Simulation summary

DD-RSH-CAM gives a cadmium-for-thallium substitution in Tl2ReCl6 (space group No. 225) (1/8 substitution) (remark: not the ground state; doubtful: the cell's symmetry or starting geometry may have kept it from a lower structure) a calculated max. energy gap near EF of 2.062 eV and a calculated ε(lowest unoccupied) − ε(highest occupied) of 2.062 eV.
r²SCAN predicts that the (001) face of CrNi2 (space group No. 139) (film thickness 10.7 Å) has a mean NN distance of 2.426 Å, a height difference between the highest and lowest nuclei in the film of 8.761 Å and a minimum distance between any two atoms of 2.421 Å.
MS1 predicts that a neutral lithium vacancy in FrLiMgTe2 (space group No. 119) (25-atom supercell) has a calculated max. energy gap near EF of 2.820 eV and a calculated ε(lowest unoccupied) − ε(highest occupied) of 0.000 eV.
HSE06 gives a neutral germanium vacancy (site 2 of 5) in ordered Ge2.5Si2.5C (space group No. 1) (48-atom supercell) an average DOS within approximately ±0.4 eV of the Fermi level of 0.123 states/eV per atom.
r2SCAN+rVV10 gives Mo substituting for V (site 1 of 3) in V5Al (space group C2/m) (1 in 20) an average DOS within approximately ±0.4 eV of the Fermi level of 1.001 states/eV per atom.
MACE-MPA-0+D3(BJ) (machine-learned potential) predicts that the (001) face of ordered Rb0.5Li0.5Br (space group No. 71) (film thickness 7.7 Å) has a γ_surf of 0.35 J/m².
rVV10 predicts that a sheet of VOF3 (space group Cmc21) (1 layer) has an ionization potential (IP) of 10.01 eV.
r²SCAN predicts that a neutral Rh-on-Mg antisite in MgLaRh4 (space group F-43m) (24-atom cell, from the pure elements) has a formation enthalpy of 2.08 eV.